α-cristobalite SiO2(101) with 4.9 single silanols per nm², band of the O-H stretch of hydrogen-bonded OH bonded to Hf (one mode per cell) at the reacting site after the step O-Hf(C5H5)(NMe2)(OH)* + H2O → O-Hf(C5H5)(OH)2* + HNMe2 (earlier: HfCp(NMe2)3 binds at O-H and loses NMe2 as HNMe2, then H2O replaces the grafted group's NMe2 with OH, releasing HNMe2), 1.6 nm² cell
functional: r2SCAN+rVV10
remark: such values missed their lab check in r2SCAN+rVV10; the product may have lower forms; rough for a hydrogen-bonded group
anharmonic wavenumber (Morse estimate): 3458 cm-1

RuSi (space group Pm-3m), V_Si–He complex, He with 8 Ru and 6 Si neighbors
functional: DFT (r2SCAN)
remark: rough, from a coarse k-mesh
relaxation volume: -1.4 Å³

decomposition of surface-bound Ru(cyclo-CH2CHCHCHCHCH)(C6H6) to adsorbed Ru(C6H6) and adsorbed cyclo-CH2CHCHCHCHCH on ruthenium (10-15)
functional: harmonic transition-state theory on optB88-vdW//rev-vdW-DF2
remark: the same calculation in rev-vdW-DF2 missed its lab check on barriers; an adsorbate's ring lies on the surface, and has nearly left its metal
log10 of the forward rate constant in s⁻¹ (200 °C): 8.7
log10 of the forward rate constant in s⁻¹ (300 °C): 9.5
log10 of the forward rate constant in s⁻¹ (400 °C): 10.1

gaseous AlH3(thf), name: trihydrido(tetrahydrofuran)aluminium
functional: G0W0@ωB97X-D3(BJ)//ωB97X-D3(BJ)
remark: not checked against measurements
binding energy of occupied level 2 (counted from the highest, with levels of like energy grouped): 11.9 eV
binding energy of occupied level 3 (counted from the highest, with levels of like energy grouped): 12.7 eV
binding energy of occupied level 4 (counted from the highest, with levels of like energy grouped): 13.0 eV
binding energy of occupied level 5 (counted from the highest, with levels of like energy grouped): 13.5 eV
binding energy of occupied level 6 (counted from the highest, with levels of like energy grouped): 14.6 eV
binding energy of occupied level 7 (counted from the highest, with levels of like energy grouped): 15.3 eV

reaction 1/14 Mo5Si3(s) + SiH2Cl2(g) → 5/14 MoSi2(s) + 1/2 SiCl4(g) + H2(g)
functional: r2SCAN+rVV10//rev-vdW-DF2
remark: not checked against measurements
electronic reaction energy: -0.38 eV
reaction free energy with each gas at 1 bar (200 °C): -0.55 eV
reaction free energy with each gas at 1 bar (300 °C): -0.58 eV
reaction free energy with each gas at 1 bar (400 °C): -0.61 eV

aqueous conversion of [Zn(C7H4O3)(H2O)4] (octahedral, singlet, ligand bound by 1 carboxyl O and 1 phenolic O) to [Zn(C7H5O3)(OH)(H2O)3] (trigonal bipyramidal, singlet, ligand bound by 1 carboxyl O, protonated at phenolic O), balanced by liquid water; ligand, in any protonation state: salicylate
functional: ωB97M-V/SMD//B3LYP-D4 with 12 explicit outer waters and a learned potential's vibrations
remark: not checked against measurements; unsure by about 10 kJ/mol; a structure keeps a stray imaginary mode
standard Gibbs energy change at 25 °C: 0.0 kJ/mol

amorphous In-Ga-Zn-O (In:Ga:Zn = 10:1:1), O atom (bonded to 3 In and 1 Zn; 3.42 Å from the defect) at an O vacancy holding one H (charge -1; as H on metal; the missing O was bonded to 4 In; nearest metals In at 1.7 Å, In at 1.9 Å, In at 2.6 Å, In at 2.6 Å and In at 4.0 Å)
functional: LAK on r2SCAN geometries
remark: such values missed their lab check; a learned potential made the glass; it may ionize in a larger cell; metals trap two of the electrons, and in HSE06 such forms are almost never as stable as charge +1
quadrupole coupling C_Q of ¹⁷O: 2.61 MHz

interstitial O near the interface of SiO2 on the polar faces of 4H-SiC, 0.6 Å into the amorphous SiO2 from interface 2, the C face, (000-1), of 4H-SiC against SiO2, bonded to 1 C + 2 Si at charge +2, bonded to 2 Si at charge -2
functional: hybrid DFT (HSE06)
remark: one site in one model; this method missed its lab check; includes rebonding
mass-weighted displacement ΔQ between the charge states (0/-2): 8.3 amu^½ Å

hexagonal La2O3(0001) hydroxylated to 10.0 OH/nm², reaction OH* + EtSH → SEt* + H2O (surface group's replacement), periodic surface cell, 1.20 nm²
functional: HSE06-D3(BJ)//r2SCAN+rVV10
remark: not checked against measurements; a barrierless path may exist; a higher saddle may lie on the way; a lower path may exist; the product isn't quite the equation's; the saddle covers only a later part of the step; the saddle covers only part of the step
reverse barrier (from an intermediate): 0.07 eV

Si, boron at an interstitial site, 1×10²⁰ cm⁻³ of defects in the -1 charge state, neglecting phonon-carrier scattering
functional: PBEsol (partly with r2SCAN force constants) + T-matrix and Boltzmann transport
remark: the same calculation in r2SCAN missed its lab check on dopants that give free carriers; rough, as its electronic state depends on the k-points; sensitive to a small gap between the defect's levels
mean phonon-defect scattering rate (1 THz): 0.64 ns⁻¹
mean phonon-defect scattering rate (1.5 THz): 4.7 ns⁻¹
mean phonon-defect scattering rate (2 THz): 32 ns⁻¹
mean phonon-defect scattering rate (3 THz): 120 ns⁻¹
mean phonon-defect scattering rate (4 THz): 120 ns⁻¹
mean phonon-defect scattering rate (6 THz): 130 ns⁻¹

tetragonal SrTiO3 (space group I4/mcm), Cr on Ti's site, net spin 0 μB at charge +2 and 1 μB at charge +1
functional: DFT (r2SCAN)
remark: the same atoms are lower as another defect; depends on the cell's size; may include a distortion of the host itself
mass-weighted displacement ΔQ between the charge states (+2/+1): 2.27 amu^½ Å
largest displacement of an atom between the charge states (+2/+1): 0.11 Å

PtAl2 (space group Fm-3m), freestanding 1.46-nm-diameter nanowire oriented along the [110] direction, longitudinal transport at 300 K, one 41-atom Al27Pt14 unit per period, from projections onto atom-centered spheres
functional: DFT (r2SCAN)
share of the ballistic conductance (on the undercoordinated atoms): 62.0 %

the reaction Ir(hfac)(CO)2* → Ir(CF3C(O)CC(CF3)O)(CO)2* + H* on Ir(211) precovered with 1.1 hfac per nm², 1.82 nm² cell, hfac: hexafluoroacetylacetonate
functional: harmonic transition-state theory on rev-vdW-DF2
remark: this method missed its lab check on clean surfaces' barriers; may be too fast, as any rise to the separated fragments isn't counted
log10 of the forward rate constant in s⁻¹ (200 °C): -1.2
log10 of the forward rate constant in s⁻¹ (300 °C): 1.2
log10 of the forward rate constant in s⁻¹ (400 °C): 3.0
log10 of the reaction probability per collision from the gas (300 °C, if the layer doesn't block it): 0.0

five-coordinate site of ScF3(100), reaction Sc(C2H5)* + F* + C2H6(g) → Sc(C2H5)2* + HF(g) at a top Sc atom (originally bonded to 5 F), 1.62 nm^2 surface supercell
functional: rev-vdW-DF2//r2SCAN+rVV10
remark: not checked against measurements; includes a rearrangement of the surface
reaction energy of the ligand's uptake: 2.49 eV

dissociation of adsorbed CH3CH(CH3)OH into adsorbed CH3CH(CH3)O and H on Rh(111) at an EtCp precoverage of 1.9 nm⁻², cell cross-section 1.57 nm^2
functional: rev-vdW-DF2
remark: this method missed its lab check on clean surfaces' barriers
activation barrier from the adsorbed reactant: 0.63 eV

surface-hydroxylated anatase TiO2(001) (4.7 OH_t/nm²), O atom (in C3H8O2Ti; bonded to C and Ti) of the adsorbed product of the step (O)2Ti(OiPr)2* + H2O → (O)2Ti(OH)(OiPr)* + iPrOH (earlier: Ti(OiPr)4 binds at O-H and loses OiPr as iPrOH, then the grafted group loses OiPr as iPrOH to another O-H), θ = 0.78 nm⁻²
functional: r2SCAN on r2SCAN+rVV10 geometries
remark: the real surface's full reconstruction is left out; the product may have lower forms
Bader charge of O (ground state): -1.15 e
Bader charge of O (with the core hole, counting its charge): -0.69 e
adsorbate's gain of Bader electrons with the core hole (which overstates the charge transfer): 0.28